HSE predicts that InN (indium nitride) has a computed band-gap energy of 0.56 eV. Experiment gives it a band gap of 0.7 eV (approximate).